DFT results

Within r2SCAN+rVV10, a surface Ni atom (bonded to 6 Al and 4 Ni, and to In of the adsorbate; 0.2 Å below the adsorbate-free surface's top heavy atom; one of 2 alike) beside reacted InMe3 (split into C2H6In (on Al and Ni) and CH3 (on Al and Ni)) on pristine NiAl (110) facet (1.08 nm⁻² coverage) (remark: other products may be lower) is found to have a shortest Ni–Al bond of 2.39 angstrom, a distance from Ni to its farthest bonded Al neighbor of 2.51 angstrom, a d_min(Ni–Ni) of 2.78 angstrom, a longest Ni–Ni bond length of 2.91 angstrom and a nickel–indium bond distance to the adsorbate of 2.71 angstrom.